## SmBi2 (space group Cmcm)
DFT (r2SCAN) results
formation energy: -0.7 eV per atom

## TaSe2Cl2 (space group P-1, No. 2)
r²SCAN+rVV10 results
formation energy: -1.1 eV per atom

## MgFeRu4Sb2 (space group I41/amd)
r²SCAN+rVV10 results
formation energy: -0.2 eV per atom

## Ir2NdK3O9 (space group P-3m1, No. 164)
DFT (r2SCAN) results
formation energy: -1.6 eV per atom